First-principles data

At the r²SCAN+rVV10 level, Rb2Eu2SbAs [P4mm, no. 99] shows a minimum Eu–As interatomic distance of 3.06 angstrom, a minimum Eu–Sb interatomic distance of 3.24 angstrom, a minimum Rb–Sb interatomic distance of 3.55 angstrom and a minimum Rb–As interatomic distance of 3.59 angstrom.

At the r²SCAN level, Pd3Ag4 [Immm] shows a minimum Pd–Ag interatomic distance of 2.83 angstrom.

According to r²SCAN, RhAu3Zn6 [P21/m, no. 11] has a minimum Rh–Zn interatomic distance of 2.57 angstrom, a minimum Au–Zn interatomic distance of 2.61 angstrom and a NN Zn–Zn separation of 2.62 angstrom.

According to r²SCAN+rVV10, FrKNaSb [P-3m1, no. 164] has a minimum Na–Sb interatomic distance of 3.27 angstrom, a minimum K–Sb interatomic distance of 3.65 angstrom and a minimum Fr–K interatomic distance of 3.91 angstrom.

At the r²SCAN+rVV10 level, Cs3EuP2S8 [P21] shows a minimum P–S interatomic distance of 2.01 angstrom, a minimum Eu–S interatomic distance of 2.91 angstrom and a minimum Cs–S interatomic distance of 3.44 angstrom.

At the r²SCAN+rVV10 level, Sr10Bi4O3 [I4/mmm] shows a minimum Sr–O interatomic distance of 2.49 angstrom and a minimum Sr–Bi interatomic distance of 3.38 angstrom.

According to r²SCAN, Cu5AuGa2 [I4/mmm, no. 139] has a minimum Cu–Au interatomic distance of 2.63 angstrom, a NN Cu–Cu separation of 2.63 angstrom and a minimum Cu–Ga interatomic distance of 2.63 angstrom.

At the r²SCAN+rVV10 level, La4N2Te3 [Pnma, no. 62] shows a minimum La–N interatomic distance of 2.33 angstrom and a minimum La–Te interatomic distance of 3.16 angstrom.

According to r²SCAN, Bi3TiNbO9 [P21, no. 4] has a minimum Ti–O interatomic distance of 1.79 angstrom, a minimum Nb–O interatomic distance of 1.84 angstrom and a minimum Bi–O interatomic distance of 2.18 angstrom.

At the r²SCAN+rVV10 level, Pb3Po2At2 [C2/m, no. 12] shows a minimum Pb–Po interatomic distance of 3.16 angstrom and a minimum Pb–At interatomic distance of 3.30 angstrom.

According to r²SCAN+rVV10, C5H5AuClOP [Fdd2, no. 43] has a minimum H–O interatomic distance of 0.98 angstrom, a minimum H–C interatomic distance of 1.08 angstrom, a minimum C–O interatomic distance of 1.34 angstrom, a minimum C–P interatomic distance of 1.71 angstrom, a minimum H–Cl interatomic distance of 2.14 angstrom and a minimum Au–P interatomic distance of 2.21 angstrom.

According to r²SCAN, Sc2IrPt [P4/mmm, no. 123] has a minimum Sc–Ir interatomic distance of 2.81 angstrom and a minimum Sc–Pt interatomic distance of 2.81 angstrom.